Computed values

compound	space group	functional	result
Ti2Ni2Ga	P4/mbm, #127	r2SCAN meta-GGA	unscreened free-carrier plasma energy ħω_p 3.78 eV; smallest principal Drude plasma energy ħω_p 2.31 eV; lowest volume plasmon energy Ep 15.93 eV; solar-weighted absorptance of an optically thick sample 40 %; T_lum (film thickness 10 nm) 17 %; hyperbolic window width 0.00 eV
Lu6Ni2Sn	Immm, #71	r2SCAN meta-GGA	unscreened free-carrier plasma energy ħω_p 1.53 eV; smallest principal Drude plasma energy ħω_p 1.42 eV; lowest volume plasmon energy Ep 14.12 eV; plasmonic figure of merit −ε′/ε″ at 633 nm 0.07; solar-weighted absorptance of an optically thick sample 43 %; T_lum (film thickness 10 nm) 27 %
Fr2HgPoS	P21/m, #11	r²SCAN+rVV10	computed bandgap energy 0.88 eV
Fr2OsBrClF4	Fmm2, #42	r2SCAN meta-GGA	maximum local spin magnetic moment μ_spin within a sphere 0.98 Bohr magnetons
ScUS4	C2/m, #12	r²SCAN+rVV10	maximum local spin magnetic moment μ_spin within a sphere 1.19 Bohr magnetons
BaSeO3	P21/c, #14	r2SCAN meta-GGA	effective mass of holes at 2° to the a-axis 2.1 m_0; b-axis hole mass mh,b 24 m_0; mh at 2° to the (001) plane normal 39 m_0
Sc2Rh3Si5	C2/c	r2SCAN meta-GGA	plasma frequency 2.11 eV; r.m.s. Fermi speed 2.78 ×10⁵ m/s; λ × ρ0 35.5 ×10⁻¹⁶ Ω m²; minimum plasma frequency 1.90 eV; largest principal value of ωp 2.33 eV; product of resistivity and electron mean free path along the most favourable axis 28.7 ×10⁻¹⁶ Ω m²
Lu2MnS4	Fd-3m, #227	HSE06 hybrid DFT	computed min. direct gap 2.65 eV
Gd2Ti2O7	C2/m, #12	r2SCAN meta-GGA	occupation n_2p per O atom 4.9; centroid of the occupied O 2p PDOS (E_VBM = 0) -1.80 eV
PbLuAuS3	Cmcm, #63	r2SCAN meta-GGA	dNN(Au–S) 2.31 Å; dNN(Lu–S) 2.68 Å; dNN(Pb–S) 2.80 Å
Cu2AlS3	Cc	r2SCAN meta-GGA	DOS at EF 0.56 per eV per atom
SrMg2Rh2B	P4/mmm, #123	r2SCAN meta-GGA	L* value 68; CIELAB a* 0.00; CIELAB yellow-blue coordinate b* -3; C* 3